Ba₂Pt₃Ga (space group Pmm2, no. 25), neutral platinum vacancy (V_Pt) (next to 3 Pt), 24-atom cell, μi = μi(pure element) / DFT (r2SCAN) / formation enthalpy: 1.0 eV
Hf₃Pt₂S₃Se₇ (space group P3m1, no. 156), neutral platinum vacancy (V_Pt) (next to 6 S), 45-atom cell, μi = μi(pure element) / vdW-DF3-opt2 (remark: doubtful: it includes the strain energy of another functional's geometry) / formation enthalpy: 4.2 eV